Simulation summary

Crystal & Space group & Method & Net moment [μB/atom] \\
\hline
BaAl2Ge2 & I4/mmm & r2SCAN & 0.00 \\
L12 PuPt$_{3}$ & - & r2SCAN & 1.09 \\
Ba$_{2}$LuBiO$_{6}$ & Fm$\bar{3}$m & r²SCAN+rVV10 & 0.00 \\
barium selenide & Cmcm & r²SCAN+rVV10 & 0.00 \\